First-principles data

According to r2SCAN meta-GGA, an O atom (bonded to 2 Ga and 1 Zn; 3.91 Å from the defect) at an O vacancy holding two H (charge +2; as one H on metal and a hydroxyl; the missing O was bonded to 2 In and 1 Ga; nearest metals Ga at 1.8 Å, In at 2.1 Å, In at 3.0 Å, Ga at 3.7 Å and Ga at 3.7 Å) in amorphous InGaZnO₄ (remark: such values missed their lab check; a learned potential made the glass) has a quadrupole coupling C_Q of ¹⁷O of 5.45 MHz and a field-gradient asymmetry η of 0.79. At the LAK on r2SCAN geometries level, an O atom (bonded to 1 Ga and 3 Zn; 3.02 Å from the defect) at an O vacancy (charge +2; the missing O was bonded to 1 In, 2 Ga and 1 Zn; nearest metals Ga at 2.1 Å, Ga at 2.2 Å, In at 2.7 Å, Ga at 3.0 Å and Zn at 3.1 Å) in amorphous indium gallium zinc oxide with an atomic ratio of In:Ga:Zn = 2:1:1 (remark: such values missed their lab check; a learned potential made the glass; includes a lasting rearrangement of the glass) shows a quadrupole coupling C_Q of ¹⁷O of 3.29 MHz.